{"compound": "aluminium arsenide", "system": "P substitutional on Al, under the most favourable growth conditions for the dopant, Δμ_P = -0.24 eV and Δμ_Al = -1.25 eV relative to the elemental phases", "method": "r²SCAN with HSE06 band edges", "remark": "not checked against measurements", "E_f(q = +2, EF = E_VBM) [eV]": 0.16, "E_f(q = +1, EF = E_VBM) [eV]": 0.92, "E_f(q = 0, EF = E_VBM) [eV]": 2.15, "E_f(q = -1, EF = E_VBM) [eV]": 4.11, "E_f(q = -2, EF = E_VBM) [eV]": 6.58, "formation energy with the Fermi level at midgap [eV]": 1.97}
{"compound": "indium monoarsenide", "system": "F at an interstitial site, under the most favourable growth conditions for the dopant, Δμ_F = -3.54 eV relative to the elemental phase", "method": "r²SCAN+rVV10 with HSE06 band edges", "remark": "a lower state may be missing; not checked against measurements", "E_f(q = +1, EF = E_VBM) [eV]": 1.50, "E_f(q = -1, EF = E_VBM) [eV]": 1.25, "formation energy with the Fermi level at midgap [eV]": 1.04}
{"compound": "gallium mononitride", "system": "Ag substitutional on Ga, under the most favourable growth conditions for the dopant, Δμ_Ag = 0 eV and Δμ_Ga = -0.27 eV relative to the elemental phases", "method": "r²SCAN with HSE06 band edges + a polaron self-interaction correction", "remark": "not checked against measurements", "E_f(q = -1, EF = E_VBM) [eV]": 7.22, "formation energy with the Fermi level at midgap [eV]": 5.62}
{"compound": "IGZO", "space_group": "R3m, No. 160", "system": "Sn substitutional on In, under the most favourable growth conditions for the dopant, Δμ_Sn = 0 eV and Δμ_In = -0.42 eV relative to the elemental phases", "method": "r²SCAN with HSE06 band edges + a hydrogenic model with r²SCAN's band mass", "remark": "not checked against measurements", "E_f(q = 0, EF = E_VBM) [eV]": 0.16}
{"compound": "CuAu-ordered GaAlAs2", "space_group": "P-4m2", "system": "Te on As's site, an ordered alloy, in the growth that favours it most, with chemical potentials relative to the elements of -0.34 eV for Te and -0.36 eV for As", "method": "r²SCAN with HSE06 band edges + a hydrogenic model with r²SCAN's band mass", "remark": "not converged with the cell's size; not checked against measurements", "E_f(q = 0, EF = E_VBM) [eV]": 1.40}
{"compound": "monoclinic ZrO2", "space_group": "P21/c", "system": "interstitial Cr, with the pure elements as reservoirs", "method": "DFT-HSE06", "remark": "a lower state may be missing; a hybrid suits this metal reservoir poorly; not checked against measurements", "E_f(q = 0, EF = E_VBM) [eV]": 3.59, "E_f(q = -1, EF = E_VBM) [eV]": 8.60}
{"compound": "2H-molybdenum(IV) selenide", "system": "Nb substitutional on Mo, under the most favourable growth conditions for the dopant, Δμ_Nb = -1.6 eV and Δμ_Mo = -0.85 eV relative to the elemental phases", "method": "r²SCAN+rVV10 with HSE06 band edges", "remark": "not checked against measurements", "E_f(q = -1, EF = E_VBM) [eV]": 0.36, "formation energy with the Fermi level at midgap [eV]": -0.34}
{"compound": "Al7BN8", "space_group": "Cm", "system": "Ge on Al's site, an ordered alloy, on the 4b site with 4 N neighbours at a mean 1.88 Å, with the pure elements as reservoirs", "method": "DFT-HSE06", "remark": "not checked against measurements", "E_f(q = -2, EF = E_VBM) [eV]": 13.22}
{"compound": "quartz (silicon(IV) oxide)", "space_group": "P3_221, No. 154", "system": "Ag substitutional on Si, under the most favourable growth conditions for the dopant, Δμ_Ag = 0 eV and Δμ_Si = -6.86 eV relative to the elemental phases", "method": "r²SCAN with HSE06 band edges", "remark": "not converged with the cell's size; not checked against measurements", "E_f(q = +2, EF = E_VBM) [eV]": 3.77, "E_f(q = +1, EF = E_VBM) [eV]": 5.20, "E_f(q = 0, EF = E_VBM) [eV]": 6.09, "E_f(q = -1, EF = E_VBM) [eV]": 8.80, "formation energy with the Fermi level at midgap [eV]": 4.90}
{"compound": "rhombohedral Sb2Te3", "space_group": "R-3m", "system": "Zr on Sb's site, in the growth that favours it most, with chemical potentials relative to the elements of -2.74 eV for Zr and 0 eV for Sb", "method": "r²SCAN+rVV10 with HSE06 band edges", "remark": "an unsure finite-size correction; not checked against measurements", "E_f(q = +1, EF = E_VBM) [eV]": 0.29, "formation energy with the Fermi level at midgap [eV]": 0.51}
{"compound": "YAl3N4", "space_group": "Cm", "system": "Ru on Y's site, an ordered alloy, in the growth that favours it most, with chemical potentials relative to the elements of 0 eV for Ru and -2.89 eV for Y", "method": "r²SCAN with HSE06 band edges", "remark": "the host itself is unstable; the chemical potentials are unsure; not checked against measurements", "E_f(q = +2, EF = E_VBM) [eV]": -1.96, "E_f(q = +1, EF = E_VBM) [eV]": -0.66, "E_f(q = 0, EF = E_VBM) [eV]": 1.60, "E_f(q = -1, EF = E_VBM) [eV]": 4.85, "E_f(q = -2, EF = E_VBM) [eV]": 8.44, "formation energy with the Fermi level at midgap [eV]": 1.20}
{"compound": "zinc monoxide", "system": "Ce substitutional on Zn, under the most favourable growth conditions for the dopant, Δμ_Ce = -4.61 eV and Δμ_Zn = 0 eV relative to the elemental phases", "method": "r²SCAN with HSE06 band edges", "remark": "not checked against measurements", "E_f(q = +2, EF = E_VBM) [eV]": -2.71, "E_f(q = +1, EF = E_VBM) [eV]": -1.04, "formation energy with the Fermi level at midgap [eV]": -0.16}
{"compound": "antimonselite (diantimony triselenide)", "system": "In substitutional on Sb, at the 4c position, 5 × Se at ⟨d⟩ = 2.84 Å, Δμ = 0 for every species exchanged, relative to its elemental phase", "method": "DFT-HSE06", "remark": "a lower state may be missing; not checked against measurements", "E_f(q = -2, EF = E_VBM) [eV]": 1.98}
{"compound": "B-ditantalum pentoxide", "system": "Zn substitutional on Ta, chemical potentials referenced to the elemental phases", "method": "DFT-HSE06", "remark": "not converged with the cell's size; a hybrid suits this metal reservoir poorly; not checked against measurements", "E_f(q = +3, EF = E_VBM) [eV]": 6.31}
{"compound": "molybdenite (moly disulfide)", "space_group": "P6_3/mmc, No. 194", "system": "Mg at an interstitial site, under the most favourable growth conditions for the dopant, Δμ_Mg = -1.94 eV relative to the elemental phase", "method": "r²SCAN+rVV10 with HSE06 band edges", "remark": "a lower state may be missing; not checked against measurements", "E_f(q = +2, EF = E_VBM) [eV]": 0.18, "E_f(q = +1, EF = E_VBM) [eV]": 1.35, "E_f(q = 0, EF = E_VBM) [eV]": 2.74, "formation energy with the Fermi level at midgap [eV]": 1.66}
{"compound": "bixbyite diindium trioxide", "system": "Mg substitutional on In, Wyckoff 24d, CN = 6 (O), d_avg = 2.19 Å, optimal growth conditions for incorporation, μ_Mg = μ_Mg(element) + (-4.85 eV), μ_In = μ_In(element) + (-2.98 eV)", "method": "r²SCAN with HSE06 band edges", "remark": "not checked against measurements", "E_f(q = -1, EF = E_VBM) [eV]": 3.07, "formation energy with the Fermi level at midgap [eV]": 1.76}